DFT results

At the r2SCAN meta-GGA level, Ge substituting for Si in A15 W3Si in Pm-3n (12.5% Ge) shows a lattice constant a of 4.920 angstrom, an average nearest-neighbor distance at the 12-coordinate dopant site of 2.769 angstrom and a lattice volume change on a per-atom basis of 0.411 %.
At the r2SCAN+SOC level, a neutral Zr-on-Pt antisite defect (next to 4 Pt, 7 Zn and 1 Zr) in Zn5Pt6Zr in C2/m, No. 12 (36-atom cell) shows a DOS within ~0.4 eV of EF of 0.301 states/eV per atom.